Computed values

HSE06 run on extra O atom at an interstitial site near the amorphous HfO2/amorphous InGaZn4O7 interface, 0.5 Å into the amorphous InGaZn4O7 from interface 1, bonded to 1 Ga + 1 Hf + 1 O at charge 0, bonded to 1 Ga + 1 Hf + 2 Zn at charge -2 (remark: one site in one model; this method missed its lab check) finished: Fermi-contact term A_iso for O-17, atom of highest spin density, q = -1 = -65.6 MHz
HSE06 run on an O vacancy with added NH near the interface of amorphous Al2O3 on bixbyite In2O3(001), 0.1 Å into the amorphous Al2O3 from interface 1 (remark: one site in one model; this method missed its lab check) finished: Fermi-contact term A_iso for O-17, atom of highest spin density, q = +1 = -52.7 MHz
HSE06 run on gallium on the indium site with added hydrogen near the interface of a-HfO2 on a-In2O3, 3.1 Å from interface 1 on the amorphous In2O3 side (remark: one site in one model; this method missed its lab check) finished: Fermi-contact term A_iso for O-17, atom of highest spin density, q = +2 = -37.0 MHz
HSE06 run on extra O atom at an interstitial site near the amorphous HfO2/amorphous SiO2 interface, 1.8 Å into the amorphous HfO2 from interface 2, bonded to 4 Hf at charge +2, bonded to 2 Hf + 1 Si at charge -2 (remark: one site in one model; the defect moves or rebonds away from this site; this method missed its lab check) finished: Fermi-contact term A_iso for O-17, atom of highest spin density, q = +1 = -63.4 MHz
HSE06 run on Al replacing Ga, with added F, close to the interface of the a-SiO2/a-InGaZnO4 heterostructure, model no. 2, 6.4 Å from interface 1 on the amorphous InGaZnO4 side (remark: one site in one model; its depth differs with its charge; this method missed its lab check) finished: Fermi-contact term A_iso for O-17, atom of highest spin density, q = +2 = -51.7 MHz
HSE06 run on regular O atom (as a self-trapping site) near the interface of amorphous HfO2 on amorphous In3GaZn2O8, 5.3 Å deep in the a-HfO2 layer measured from interface 2, bonded to 2 Hf (remark: one site in one model; the carrier is trapped on other atoms nearby; this method missed its lab check) finished: Fermi-contact term A_iso for O-17, atom of highest spin density, q = +1 = -45.6 MHz